trigonal PbTi₂O₆ in P3̄1m, No. 162 / r²SCAN+rVV10 / total magnetic moment per atom: 0.00 Bohr magnetons per atom
triclinic KSc₁₇Se₂₅ in P1, No. 1 / r2SCAN meta-GGA / total magnetic moment per atom: 0.00 Bohr magnetons per atom
trigonal SrSiBH in P3m1, No. 156 / r2SCAN meta-GGA / total magnetic moment per atom: 0.00 Bohr magnetons per atom
RhIrP in Pnma / r2SCAN meta-GGA / total magnetic moment per atom: 0.00 Bohr magnetons per atom
trigonal Th₂O₂S in P3̄m1, No. 164 / r2SCAN meta-GGA / total magnetic moment per atom: 0.00 Bohr magnetons per atom
monoclinic CsLa₃SnTe₃ in P2₁/m, No. 11 / r²SCAN+rVV10 / total magnetic moment per atom: 0.00 Bohr magnetons per atom
trigonal W₇Sb₈S₁₄ in P3, No. 143 / r²SCAN+D4 / total magnetic moment per atom: 0.00 Bohr magnetons per atom
Si5As6O25 in P1 / r2SCAN meta-GGA / total magnetic moment per atom: 0.00 Bohr magnetons per atom
monoclinic BiAs₃O₉ in Cc, No. 9 / r2SCAN meta-GGA / total magnetic moment per atom: 0.00 Bohr magnetons per atom
tetragonal BaLaAlTiO₆ in P4₂/mmc, No. 131 / r2SCAN meta-GGA / total magnetic moment per atom: 0.00 Bohr magnetons per atom
hexagonal AuMo₂N₃ in P6̄m2, No. 187 / r2SCAN meta-GGA / total magnetic moment per atom: 0.00 Bohr magnetons per atom
tetragonal KCa₆O₆(O₂) in P4/nmm, No. 129 / r²SCAN+U (remark: the magnetic order is undecided) / total magnetic moment per atom: 0.07 Bohr magnetons per atom
hexagonal ScCuSi in P6₃/mmc, No. 194 / r2SCAN meta-GGA / total magnetic moment per atom: 0.00 Bohr magnetons per atom
orthorhombic PdCrO₄ in Cmmm, No. 65 / r2SCAN meta-GGA / total magnetic moment per atom: 0.00 Bohr magnetons per atom
orthorhombic Ca₂LaMg₂Ge₂O₈(AsO₄) in Ibca, No. 73 / r2SCAN meta-GGA / total magnetic moment per atom: 0.00 Bohr magnetons per atom
trigonal Y₂Mn₃Te₃O₁₈ in P321, No. 150 / r²SCAN+rVV10 (remark: the magnetic order is undecided) / total magnetic moment per atom: 0.12 Bohr magnetons per atom
cubic Nd₄Te₃ in I4̄3d, No. 220 / r²SCAN+rVV10 (remark: 4f moments left out) / total magnetic moment per atom: 0.00 Bohr magnetons per atom
trigonal SrCu₂GeSe₄ in P3₁21, No. 152 / r2SCAN meta-GGA / total magnetic moment per atom: 0.00 Bohr magnetons per atom
rhombohedral Zr₄O₃ in R3̄m, No. 166 / DFT (PBEsol) / total magnetic moment per atom: 0.00 Bohr magnetons per atom
Be2Si2As3P in C2 / r²SCAN+rVV10 / total magnetic moment per atom: 0.00 Bohr magnetons per atom
Li2BaSr2Sc2O5Te2 in I4/mmm / r2SCAN meta-GGA / total magnetic moment per atom: 0.00 Bohr magnetons per atom
Li2Cu3F8 in P4332 / r²SCAN+U (remark: the magnetic order is undecided) / total magnetic moment per atom: 0.23 Bohr magnetons per atom
monoclinic GdAg₈Cd₃InSn₃Te₁₂S₄ in Pm, No. 6 / r²SCAN+rVV10 (remark: the magnetic order is undecided) / total magnetic moment per atom: 0.22 Bohr magnetons per atom
tetragonal CuMg₁₄BS₁₆ in I4̄2m, No. 121 / r²SCANh / total magnetic moment per atom: 0.00 Bohr magnetons per atom
monoclinic V₄O₉ in C2/m, No. 12 / r2SCAN meta-GGA (remark: the magnetic order is undecided) / total magnetic moment per atom: 0.15 Bohr magnetons per atom
WSiP3 in P-3m1 / r2SCAN meta-GGA / total magnetic moment per atom: 0.00 Bohr magnetons per atom
Nb2Si in I4/mcm / r2SCAN meta-GGA / total magnetic moment per atom: 0.00 Bohr magnetons per atom
hexagonal YAuGe in P6₃mc, No. 186 / r2SCAN meta-GGA / total magnetic moment per atom: 0.00 Bohr magnetons per atom
hexagonal Pr₄Th₃Ni₃ in P6₃mc, No. 186 / r2SCAN meta-GGA (remark: 4f moments left out) / total magnetic moment per atom: 0.00 Bohr magnetons per atom
orthorhombic PdTa₄Te₄ in Pbam, No. 55 / rev-vdW-DF2 / total magnetic moment per atom: 0.00 Bohr magnetons per atom
trigonal SrIr₂O₆ in P3̄1m, No. 162 / r2SCAN meta-GGA (remark: the magnetic order is undecided) / total magnetic moment per atom: 0.00 Bohr magnetons per atom
Hf3AlC2 in P-3m1 / r2SCAN meta-GGA / total magnetic moment per atom: 0.00 Bohr magnetons per atom